According to RPBE, a neutral missing Cu atom in tetragonal Cu2 O5 S2 Sc2 Sr3 [No. 139] (28-atom cell) (remark: doubtful: the moment doesn't fit the electron count, so bands are partly filled on this k-mesh) has a net spin magnetic moment per cell of 0.705 Bohr magnetons and a maximum atom-resolved spin moment of 0.107 Bohr magnetons.
At the PBEsol level, a neutral missing As atom (site 3 of 6) in monoclinic Al3 As6 Ga2 In1 [No. 6] (24-atom cell) (remark: doubtful) shows a net spin magnetic moment per cell of 0.396 Bohr magnetons and a maximum atom-resolved spin moment of 0.030 Bohr magnetons.
According to PBEsol+D3(BJ), In substituting for Ge (site 2 of 2) in Ge3SiO8 [Cmmm] (1 in 6) (remark: doubtful) has a net spin magnetic moment per cell of 0.000 Bohr magnetons and a maximum atom-resolved spin moment of 0.000 Bohr magnetons.
According to PBEsol, a substitutional Zn impurity at the Ga site in rhombohedral Al2 Ga1 In1 O6 [No. 146] (1 in 4) has a net spin magnetic moment per cell of 0.999 Bohr magnetons and a maximum atom-resolved spin moment of 0.095 Bohr magnetons.
According to LDA, the neutral H interstitial in NaCl-type TlBr (32-atom cell) has a net spin magnetic moment per cell of 1 Bohr magnetons and a maximum atom-resolved spin moment of 0.537 Bohr magnetons.
At the rev-vdW-DF2 level, a substitutional vanadium impurity at the Mo site (site 2 of 4) in trigonal Mo4 S3 Se5 [No. 156] (1 in 12) (remark: doubtful) shows a net spin magnetic moment per cell of 0.215 Bohr magnetons and a maximum atom-resolved spin moment of 0.101 Bohr magnetons.
According to r2SCAN+D3(BJ)-ATM, a substitutional C impurity at the N site (3-fold site) in hexagonal Ga1 N5 Sr6 [No. 193] (1 in 10) has a net spin magnetic moment per cell of 1 Bohr magnetons and a maximum atom-resolved spin moment of 0.418 Bohr magnetons.
According to PBEsol, neutral interstitial I in CsCl-type TlI [No. 221] (32-atom cell) (remark: doubtful) has a net spin magnetic moment per cell of 0.331 Bohr magnetons and a maximum atom-resolved spin moment of 0.076 Bohr magnetons.
According to r2SCAN, a substitutional Fe impurity at the In site in zinc blende InSb (1 in 16) has a net spin magnetic moment per cell of 5 Bohr magnetons and a maximum atom-resolved spin moment of 3.514 Bohr magnetons.
According to PBEsol, a substitutional Fe impurity at the Ti site (site 2 of 2) in hexagonal BaTiO3 (1 in 6) has a net spin magnetic moment per cell of 4 Bohr magnetons and a maximum atom-resolved spin moment of 3.419 Bohr magnetons.
At the PBEsol level, a substitutional Ca impurity at the K site in orthorhombic F4 K1 La1 [No. 31] (1 in 4) shows a net spin magnetic moment per cell of 0.926 Bohr magnetons and a maximum atom-resolved spin moment of 0.212 Bohr magnetons.
At the HSE06 level, a substitutional Si impurity at the Al site (site 1 of 2) in trigonal Al1 B1 N2 [No. 156] (under -2% of biaxial strain in the (0001) plane (on the ordered crystal's own axes), 1 in 8) (remark: doubtful) shows a net spin magnetic moment per cell of 0.500 Bohr magnetons and a maximum atom-resolved spin moment of 0.026 Bohr magnetons.